Simulation summary

[PBE] InGa3Al2N6 in Cm, C_N (site 1 of 6), 1/12 substitution (remark: doubtful: the moment doesn't fit the electron count, so bands are partly filled on this k-mesh): total magnetic moment per cell = 0.624 μ_B, maximum local spin moment = 0.148 μ_B